Computed values

With r²SCAN+rVV10, we obtain for an SnS-type monolayer of SnS (at +2% strain along the zigzag axis with the other axis held, relaxed from a polar start) (remark: not checked against measurements) a shortest Sn-S bond distance (Sn coordination number 5) of 2.56 angstrom and a longest Sn-S distance for 5-coordinate Sn of 3.32 angstrom.